Relaxed structures from a DFT study of Ti on In's site at the P core of the 30° Shockley partial in InP (F-43m)

They can include metastable forms and reference structures, such as a clean host or a free molecule. Learned potentials proposed many of the starting structures, and made any amorphous part.

The defect in the dipole's cell (In287P288Ti, charge +1), relaxed in r2SCAN:
576
Lattice="22.3452 -20.4671 0.9988 21.172 20.4671 -0.9253 0 0 16.707" pbc="T T T"
P 13.008 9.787 -0.406
In 27.562 7.227 -0.257
P 27.534 9.797 -0.257
In 15.437 10.631 -0.275
In 29.933 10.651 -0.343
P 17.895 6.382 -0.228
P 25.154 6.382 -0.196
In 20.314 7.223 -0.192
P 20.287 9.779 -0.207
In 22.699 10.625 -0.202
P 15.47 13.192 -0.249
P 22.705 13.182 -0.162
In 17.893 14.043 -0.171
In 25.107 14.035 -0.197
In 25.225 3.822 -0.137
P 17.966 16.6 -0.076
P 25.128 16.588 -0.11
In 20.388 17.469 -0.053
In 15.862 0.432 0.033
In 22.946 0.415 0.022
P 13.517 -0.498 0.138
In 28 -2.982 0.234
In 13.572 -3.046 0.286
P 30.531 -7.231 0.391
P 32.978 -3.742 0.368
Ti 11.159 -6.539 0.486
In 32.951 -6.322 0.483
P 11.239 -4.177 0.503
P 8.856 -7.224 0.64
In 6.337 -3.005 0.745
In 35.418 -2.927 0.85
P 6.4 -0.447 0.878
In 4.063 0.47 0.998
P 42.966 -0.44 1.103
In 40.57 0.424 1.169
P 4.413 3.001 1.246
P 35.622 -0.394 1.281
In 6.867 3.821 1.305
P 6.927 6.378 1.42
In 35.927 3.886 1.519
P 9.995 -0.69 1.632
P 35.97 6.442 1.559
In 9.362 7.203 1.617
P 11.893 2.906 1.718
P 33.523 3.129 1.689
In 31.146 7.28 1.701
P 31.127 9.836 1.735
In 11.798 10.672 1.664
In 14.303 3.821 1.845
P 14.245 6.376 1.763
P 28.763 6.387 1.827
P 16.656 9.783 1.823
In 26.314 10.619 1.842
In 28.828 3.822 1.886
P 21.527 6.375 1.902
In 16.67 7.226 1.851
In 23.939 7.219 1.892
P 23.908 9.777 1.882
In 19.076 10.631 1.88
P 19.096 13.19 1.92
P 26.313 13.176 1.872
In 21.509 14.043 1.936
P 31.266 -0.455 1.978
P 19.185 2.974 1.953
P 26.429 2.968 1.956
In 21.6 3.82 1.967
P 21.567 16.601 2.032
In 23.973 17.469 2.005
P 24.177 -0.443 2.107
In 12.25 0.399 2.148
In 19.351 0.426 2.132
In 26.579 0.413 2.07
P 16.947 -0.428 2.185
P 19.533 -17.483 2.299
In 21.939 -16.621 2.251
P 22.008 -14.062 2.336
In 24.424 -13.213 2.341
In 21.997 -6.393 2.337
P 21.93 -3.839 2.26
In 17.11 -2.977 2.295
In 24.346 -2.994 2.268
In 33.51 0.66 2.332
In 17.204 -13.197 2.397
P 24.447 -10.654 2.371
P 17.206 -10.64 2.426
In 19.616 -9.797 2.374
In 26.869 -9.81 2.416
P 26.857 -7.251 2.384
P 19.581 -7.24 2.355
In 14.745 -6.393 2.417
P 14.705 -3.843 2.411
P 29.234 -3.841 2.355
In 31.655 -2.953 2.393
In 12.36 -9.807 2.537
P 12.274 -7.201 2.5
In 29.281 -6.398 2.459
In 9.954 -3.139 2.496
P 31.73 -10.689 2.561
P 34.166 -7.22 2.599
In 7.529 -6.434 2.737
In 36.6 -6.399 2.828
P 7.55 -3.89 2.781
In 7.83 0.411 2.812
P 36.66 -3.839 2.92
In 39.106 -3.007 3.019
P 2.979 -0.441 3.104
P 39.373 -0.458 3.239
In 0.587 0.435 3.164
In 36.981 0.375 3.351
P 8.145 2.912 3.376
P 37.1 2.962 3.572
In 10.598 3.721 3.746
P 10.588 6.304 3.727
In 34.766 7.285 3.653
In 32.38 3.985 3.804
P 32.344 6.518 3.794
In 13.004 7.212 3.833
P 13.009 9.785 3.771
In 29.918 10.645 3.84
In 27.554 7.227 3.918
P 27.521 9.785 3.921
In 15.434 10.637 3.902
P 15.459 13.2 3.929
P 15.529 2.97 3.97
P 30.037 2.967 3.962
In 17.958 3.818 4.026
In 25.219 3.817 4.037
P 17.89 6.374 3.951
P 25.151 6.374 3.978
In 20.311 7.221 3.986
P 20.29 9.779 3.969
In 22.703 10.63 3.975
P 22.722 13.19 4.012
In 17.883 14.042 4.011
In 25.129 14.05 3.982
In 30.125 0.385 4.105
P 22.815 2.967 4.062
P 17.945 16.6 4.115
P 25.19 16.61 4.064
In 20.364 17.464 4.129
P 27.733 -0.454 4.196
P 20.582 -0.44 4.205
In 15.667 0.429 4.238
In 22.978 0.415 4.187
P 23.135 -17.475 4.338
In 25.554 -16.613 4.342
In 20.722 -2.991 4.343
In 18.32 -16.63 4.396
P 25.632 -14.057 4.434
In 20.799 -13.211 4.429
P 23.206 -7.245 4.434
In 18.363 -6.394 4.436
P 18.314 -3.841 4.376
P 25.565 -3.849 4.376
In 27.986 -2.997 4.418
P 13.226 -0.434 4.374
P 18.39 -14.065 4.474
In 28.057 -13.214 4.499
P 20.814 -10.65 4.462
P 28.094 -10.652 4.516
In 16 -9.799 4.518
In 23.23 -9.803 4.456
P 15.945 -7.245 4.497
In 25.629 -6.405 4.461
P 32.993 -3.731 4.542
In 13.483 -2.978 4.484
P 13.587 -10.623 4.602
In 30.522 -9.798 4.628
P 30.535 -7.225 4.567
In 11.097 -6.355 4.683
In 32.956 -6.314 4.659
P 11.068 -3.772 4.697
P 8.729 -7.267 4.803
In 6.427 -2.999 4.922
In 35.459 -2.969 5.021
P 6.741 -0.445 5.005
In 4.292 0.428 5.14
In 33.596 0.654 5.13
P 42.885 -0.443 5.294
In 40.494 0.428 5.374
P 4.45 2.98 5.412
P 35.843 -0.469 5.485
In 6.889 3.811 5.461
P 6.938 6.372 5.582
In 35.95 3.905 5.673
P 35.97 6.461 5.732
In 9.368 7.205 5.784
In 11.798 10.674 5.839
P 11.845 2.887 5.927
P 33.566 3.107 5.861
P 14.233 6.361 5.945
In 31.136 7.288 5.902
P 31.126 9.834 5.915
In 14.278 3.798 6.034
In 28.814 3.823 6.029
P 28.755 6.385 6
In 16.661 7.218 6.026
P 16.652 9.778 5.997
In 26.307 10.613 6.019
P 19.193 2.974 6.126
P 26.418 2.965 6.129
In 21.605 3.819 6.143
P 21.527 6.373 6.078
In 23.938 7.215 6.066
P 23.902 9.772 6.06
In 19.074 10.626 6.055
P 19.1 13.185 6.092
P 26.299 13.169 6.062
In 21.514 14.043 6.107
P 31.472 -0.382 6.18
P 21.576 16.601 6.195
In 23.983 17.477 6.163
P 24.148 -0.45 6.3
P 16.972 -0.436 6.281
In 19.369 0.426 6.267
In 26.54 0.41 6.271
In 21.924 -16.617 6.43
P 21.923 -3.842 6.446
In 24.339 -3 6.45
P 19.514 -17.479 6.477
P 22.001 -14.058 6.513
In 24.416 -13.201 6.519
P 24.447 -10.644 6.547
P 19.566 -7.237 6.532
In 21.986 -6.397 6.515
P 14.714 -3.856 6.535
P 29.261 -3.818 6.528
In 17.108 -2.985 6.455
In 17.205 -13.188 6.572
P 17.197 -10.631 6.606
In 19.609 -9.793 6.553
In 26.871 -9.801 6.595
P 26.866 -7.24 6.56
In 14.756 -6.408 6.601
In 29.292 -6.381 6.635
In 31.684 -2.908 6.568
In 12.105 0.408 6.568
P 31.733 -10.689 6.734
In 12.368 -9.828 6.703
P 12.358 -7.278 6.693
P 34.165 -7.219 6.776
In 7.521 -6.454 6.916
In 9.922 -3.102 6.928
In 36.599 -6.401 7.018
P 7.529 -3.909 7.005
P 36.649 -3.844 7.128
In 39.086 -2.991 7.209
P 3.009 -0.429 7.193
In 7.684 0.448 7.237
In 0.611 0.435 7.281
P 39.31 -0.438 7.463
In 36.918 0.461 7.605
P 8.095 2.964 7.581
P 9.936 -0.63 7.745
P 37.095 3.021 7.76
In 34.758 7.281 7.841
In 10.564 3.748 7.942
P 10.579 6.324 7.907
P 13.01 9.791 7.948
In 32.365 3.897 7.953
P 32.352 6.454 7.961
In 13.001 7.22 8.01
In 29.903 10.633 8.013
P 15.559 2.977 8.143
P 29.999 2.997 8.128
P 17.897 6.388 8.126
In 27.547 7.21 8.097
P 20.286 9.781 8.147
P 27.512 9.768 8.097
In 15.439 10.633 8.079
P 15.473 13.194 8.105
In 30.179 0.447 8.21
P 22.812 2.964 8.243
In 17.973 3.838 8.197
In 25.219 3.812 8.217
P 25.142 6.368 8.157
In 20.316 7.226 8.161
In 22.698 10.625 8.152
P 22.703 13.182 8.194
In 17.897 14.043 8.184
In 25.105 14.033 8.16
P 25.133 16.588 8.244
P 27.785 -0.439 8.342
P 17.968 16.601 8.278
In 20.39 17.469 8.302
P 20.537 -0.434 8.392
In 15.865 0.447 8.386
In 22.943 0.411 8.376
P 23.142 -17.476 8.502
In 25.563 -16.615 8.5
In 20.707 -2.985 8.522
P 13.527 -0.477 8.492
In 18.329 -16.617 8.582
P 25.635 -14.059 8.598
In 20.799 -13.205 8.609
P 20.814 -10.646 8.637
In 23.231 -9.8 8.634
P 23.207 -7.242 8.608
In 18.362 -6.389 8.625
In 25.631 -6.399 8.635
P 18.297 -3.833 8.556
P 25.576 -3.843 8.55
In 13.553 -3.029 8.645
In 27.998 -2.984 8.587
P 18.389 -14.054 8.652
In 28.064 -13.225 8.666
P 28.095 -10.66 8.689
In 15.984 -9.796 8.702
P 15.95 -7.238 8.694
P 30.532 -7.231 8.744
P 32.978 -3.741 8.721
P 13.572 -10.626 8.8
In 30.521 -9.804 8.803
In 11.172 -6.566 8.843
In 32.952 -6.321 8.836
P 11.233 -4.053 8.851
P 8.739 -7.291 8.977
In 6.345 -3.005 9.099
In 35.418 -2.925 9.202
P 6.397 -0.444 9.232
In 4.061 0.469 9.352
P 42.967 -0.441 9.457
In 40.57 0.425 9.522
P 35.622 -0.392 9.633
P 4.411 3.002 9.6
In 6.861 3.833 9.659
P 6.926 6.388 9.774
In 35.924 3.895 9.876
P 35.962 6.453 9.92
P 9.982 -0.64 9.989
P 33.522 3.129 10.043
In 9.363 7.206 9.971
In 11.799 10.674 10.018
P 11.897 2.923 10.071
P 14.248 6.384 10.117
In 31.144 7.277 10.054
P 31.13 9.826 10.082
In 14.307 3.83 10.197
In 28.827 3.817 10.24
P 28.761 6.38 10.179
In 16.673 7.23 10.205
In 23.937 7.218 10.246
P 16.658 9.787 10.178
P 23.904 9.776 10.237
In 19.078 10.633 10.235
In 26.31 10.62 10.191
P 26.311 13.177 10.233
P 31.266 -0.454 10.332
P 19.186 2.975 10.306
P 26.427 2.964 10.31
In 21.6 3.82 10.321
P 21.526 6.375 10.257
P 19.101 13.191 10.276
In 21.515 14.043 10.295
In 26.578 0.41 10.424
P 21.571 16.601 10.387
In 23.979 17.467 10.359
P 16.95 -0.427 10.536
P 24.176 -0.446 10.461
In 12.249 0.416 10.493
In 19.352 0.427 10.485
In 21.939 -16.62 10.604
P 21.929 -3.84 10.614
In 17.109 -2.977 10.648
In 24.345 -2.997 10.622
P 19.532 -17.482 10.65
P 22.007 -14.061 10.687
In 24.424 -13.212 10.694
P 24.446 -10.653 10.722
In 19.609 -9.795 10.729
P 26.856 -7.252 10.735
P 19.575 -7.238 10.711
In 21.992 -6.395 10.692
P 29.234 -3.841 10.709
In 31.655 -2.953 10.746
In 33.51 0.661 10.686
In 17.199 -13.193 10.752
P 17.197 -10.636 10.78
In 26.869 -9.811 10.769
In 14.753 -6.402 10.796
In 29.28 -6.398 10.812
P 14.714 -3.847 10.756
In 9.962 -3.104 10.83
P 31.731 -10.687 10.914
In 12.37 -9.823 10.92
P 12.358 -7.271 10.974
P 34.167 -7.219 10.953
In 7.533 -6.439 11.07
P 7.564 -3.889 11.134
In 36.601 -6.398 11.181
In 7.83 0.43 11.159
P 36.661 -3.838 11.273
In 39.107 -3.007 11.372
P 2.98 -0.441 11.46
In 0.589 0.435 11.518
P 39.373 -0.458 11.592
In 36.981 0.375 11.703
P 8.138 2.926 11.731
P 37.1 2.962 11.923
In 34.767 7.284 12.03
In 10.594 3.724 12.098
P 10.588 6.306 12.082
P 32.344 6.517 12.149
P 13.009 9.786 12.126
In 32.38 3.984 12.159
In 13.004 7.214 12.187
In 29.92 10.645 12.176
P 15.53 2.971 12.323
P 30.037 2.967 12.317
P 17.891 6.375 12.305
P 25.151 6.375 12.331
In 20.311 7.222 12.34
In 27.555 7.227 12.268
P 20.291 9.781 12.324
P 27.523 9.786 12.27
In 15.434 10.638 12.256
In 22.705 10.631 12.329
P 15.459 13.201 12.283
In 25.141 14.05 12.34
P 22.816 2.967 12.416
In 17.958 3.819 12.379
In 25.219 3.817 12.39
P 22.732 13.192 12.374
In 17.884 14.042 12.365
P 25.197 16.611 12.421
In 22.979 0.416 12.541
In 30.125 0.384 12.46
P 17.946 16.6 12.468
In 20.365 17.464 12.482
P 27.734 -0.454 12.55
P 20.583 -0.44 12.559
In 15.669 0.429 12.585
P 23.134 -17.475 12.69
In 18.32 -16.63 12.749
In 25.554 -16.613 12.696
P 18.319 -3.842 12.73
P 25.565 -3.85 12.73
In 20.725 -2.99 12.698
P 13.227 -0.436 12.716
P 18.39 -14.065 12.825
P 25.631 -14.057 12.787
In 20.799 -13.211 12.782
P 20.814 -10.651 12.813
In 23.23 -9.803 12.808
P 23.207 -7.245 12.786
In 18.375 -6.394 12.805
In 25.63 -6.405 12.813
In 13.486 -2.98 12.816
In 27.986 -2.997 12.772
In 28.057 -13.213 12.856
P 28.094 -10.651 12.87
In 16.002 -9.801 12.882
P 15.962 -7.248 12.873
P 30.535 -7.225 12.92
P 32.992 -3.73 12.896
P 13.589 -10.625 12.995
In 30.522 -9.798 12.982
In 11.111 -6.361 13.031
In 32.955 -6.314 13.012
P 11.071 -3.776 13.042
P 8.739 -7.266 13.149
In 6.435 -3.001 13.26
In 35.459 -2.969 13.374
P 6.746 -0.447 13.353
In 4.297 0.427 13.494
In 33.596 0.652 13.485
P 42.886 -0.444 13.648
In 40.495 0.427 13.727
P 35.843 -0.47 13.837
P 4.45 2.979 13.767
In 6.889 3.808 13.82
P 6.938 6.37 13.94
In 35.954 3.895 14.029
P 35.979 6.448 14.094
In 9.367 7.204 14.139
P 33.567 3.106 14.216
In 11.797 10.674 14.193
P 11.842 2.876 14.28
P 14.232 6.355 14.299
In 31.14 7.291 14.255
P 31.127 9.843 14.261
In 14.275 3.792 14.386
In 28.816 3.828 14.383
P 21.53 6.375 14.432
P 28.758 6.392 14.352
In 16.659 7.215 14.379
In 23.942 7.218 14.42
P 16.651 9.776 14.351
P 23.909 9.776 14.414
In 19.073 10.625 14.409
In 26.315 10.615 14.367
P 19.099 13.184 14.446
P 26.327 13.171 14.426
P 31.472 -0.383 14.534
P 19.192 2.973 14.48
P 26.419 2.969 14.483
In 21.606 3.82 14.497
In 21.512 14.043 14.461
P 21.576 16.601 14.549
In 23.981 17.478 14.514
P 16.97 -0.439 14.632
In 19.368 0.425 14.621
In 26.541 0.413 14.625
P 24.15 -0.447 14.654
P 19.515 -17.48 14.829
In 21.925 -16.617 14.783
P 21.927 -3.841 14.801
In 17.113 -2.987 14.806
In 24.342 -2.997 14.804
P 22.003 -14.059 14.865
In 17.212 -13.194 14.927
In 24.417 -13.201 14.872
P 24.448 -10.644 14.9
In 19.618 -9.796 14.908
In 26.872 -9.801 14.949
P 19.582 -7.239 14.892
P 26.867 -7.24 14.914
In 21.997 -6.395 14.872
P 14.711 -3.859 14.877
P 29.261 -3.818 14.882
In 31.684 -2.908 14.922
In 12.109 0.393 14.909
P 17.208 -10.638 14.961
In 14.765 -6.406 14.963
In 29.293 -6.381 14.988
P 31.732 -10.689 15.088
In 12.364 -9.808 15.083
P 34.163 -7.22 15.129
P 12.306 -7.209 15.171
In 7.55 -6.451 15.257
In 9.927 -3.139 15.261
In 36.597 -6.402 15.371
P 7.527 -3.911 15.361
P 36.648 -3.844 15.481
P 3.011 -0.429 15.547
In 39.086 -2.993 15.562
In 0.612 0.436 15.634
In 7.695 0.424 15.587
P 39.313 -0.44 15.817
P 8.102 2.943 15.934
In 36.92 0.454 15.959
P 9.95 -0.679 16.101
P 37.101 3.012 16.115
In 34.762 7.273 16.193
In 10.566 3.742 16.296
In 32.366 3.899 16.306
P 10.579 6.318 16.26
P 32.353 6.458 16.314
In 13 7.216 16.364
P 15.552 2.964 16.496
P 30 3 16.481
In 30.18 0.45 16.564
P 22.817 2.97 16.597
In 17.968 3.831 16.551
P 20.538 -0.432 16.745
P 27.786 -0.437 16.696
P 23.142 -17.476 16.856
In 18.333 -16.621 16.936
In 25.563 -16.616 16.853
P 18.297 -3.833 16.91
P 25.579 -3.841 16.904
In 20.709 -2.983 16.875
P 18.396 -14.059 17.006
P 25.635 -14.06 16.953
In 20.804 -13.208 16.963
In 28.064 -13.227 17.022
P 28.095 -10.662 17.044
P 20.822 -10.649 16.992
In 23.236 -9.8 16.988
P 15.959 -7.243 17.046
P 23.215 -7.243 16.964
In 18.373 -6.389 16.978
In 25.636 -6.397 16.99
In 15.999 -9.803 17.055
P 13.583 -10.628 17.153
In 30.521 -9.804 17.157
